DFT results

Q: What does HSE give for Cl on S's site in free-standing monolayer 2H-WS2?
A: The thermodynamically stable charge state with the Fermi level at mid-gap is 1 e, the most positive stable charge state is 1 e and the lower limit of the stable charge-state range is 0.00 e.

Task: estimate the r2SCAN+rVV10 result for In adatom on free-standing monolayer 2H-MoTe2.
Answer: thermodynamically stable charge state with the Fermi level at mid-gap 1 e

Q: What does r2SCAN+rVV10 give for Au_S in free-standing monolayer 2H-MoS2?
A: The thermodynamically stable charge state with the Fermi level at mid-gap is 0.00 e.

Q: What does rev-vdW-DF2 give for substitutional Re at the W site in a freestanding 2H-WSe2 monolayer under a tensile biaxial strain of 2%?
A: The thermodynamically stable charge state with the Fermi level at mid-gap is 1 e.

Q: What does HSE give for As on In's site in free-standing monolayer InSe?
A: The thermodynamically stable charge state with the Fermi level at mid-gap is 0.00 e, the most positive stable charge state is 2 e and the lower limit of the stable charge-state range is 0.00 e.

Task: estimate the rev-vdW-DF2 result for a vacancy of B in free-standing monolayer h-BN.
Answer: thermodynamically stable charge state with the Fermi level at mid-gap -1 e

Q: What does r2SCAN+rVV10 give for Sn replacing one Ge atom in isolated 1L puckered GeSe?
A: The thermodynamically stable charge state with the Fermi level at mid-gap is 0.00 e.

Task: estimate the r2SCAN+rVV10 result for the O2-on-S defect in unsupported monolayer GaS.
Answer: thermodynamically stable charge state with the Fermi level at mid-gap 0.00 e

Q: What does dielectric-dependent range-separated hybrid r2SCAN give for monolayer penta-PdS2 (free-standing) containing Pt_Pd?
A: The thermodynamically stable charge state with the Fermi level at mid-gap is 0.00 e and the lone stable charge state is 0.00 e.

Q: What does HSE give for an adatom of H on free-standing monolayer 1T-HfSe2?
A: The thermodynamically stable charge state with the Fermi level at mid-gap is 1 e, the most positive stable charge state is 1 e and the lower limit of the stable charge-state range is -1 e.

Task: estimate the dielectric-dependent range-separated hybrid r2SCAN result for Pt_Se in free-standing monolayer 2H-MoSe2 (remark: a charge is only barely stable).
Answer: thermodynamically stable charge state with the Fermi level at mid-gap 0.00 e, most positive stable charge state 1 e and lower limit of the stable charge-state range -1 e

Task: estimate the r2SCAN+rVV10 result for one O adatom on the S-terminated face of free-standing Janus MoSSe monolayer (2H phase).
Answer: thermodynamically stable charge state with the Fermi level at mid-gap 0.00 e